According to r2SCAN+U, Rb2AgPu3O12 (R-3m) has a Pu 5f PDOS per atom integrated over occupied states of 4.8, an occupied Pu 5f band centre relative to the VBM of -2.12 eV, an O 2p PDOS per atom integrated over occupied states of 4.4 and an occupied O 2p band centre relative to the VBM of -2.54 eV. At the r2SCAN+rVV10 level, AuTeSe4 (C2/m) (remark: elastically unstable) shows a 11 component of the elastic stiffness tensor in Voigt notation of 20.5 GPa, a 12 component of the elastic stiffness tensor in Voigt notation of 4.2 GPa, a 13 component of the elastic stiffness tensor in Voigt notation of 8.5 GPa, a 22 component of the elastic stiffness tensor in Voigt notation of 95.6 GPa, a 23 component of the elastic stiffness tensor in Voigt notation of 33.6 GPa and a 33 component of the elastic stiffness tensor in Voigt notation of 35.9 GPa. At the r²SCAN level, Ba5Zr2N6 (P-1) shows an average volume of barium atoms by Bader partitioning of 27.2 Å^3, an average volume of zirconium atoms by Bader partitioning of 13.3 Å^3 and an average volume of nitrogen atoms by Bader partitioning of 20.2 Å^3. According to r²SCAN, LaIr2Sn2 (P4/nmm) has an E_form of -0.7 eV atom⁻¹. At the r2SCAN shifted to the HSE06 gap level, Dy2OSeF2 (P6_3/m) shows a n_o(589 nm) of 2.14 and a refractive index at 589 nm for light polarized along c of 2.27. At the r2SCAN+U level, PuTcF7 (P2_1) shows a principal EFG component V_zz at the Tc site of 1.11 ×10²¹ V/m², a η_Q(Tc) of 0.57, a Tc quadrupolar coupling magnitude of 3.45 MHz and a highest Tc NQR frequency of 0.560 MHz. According to HSE06, Li6CaI8 (Fm-3m) has a calculated smallest valence-to-conduction band separation at the same k-point of 5.18 eV, a bandgap calculated with spin–orbit coupling (SOC) of 4.80 eV and a calculated minimum direct band gap with spin-orbit coupling of 4.80 eV. According to r2SCAN+rVV10, LiSH·H2O (C2/m) has a 46 component of the elastic stiffness tensor in Voigt notation of 5.8 GPa.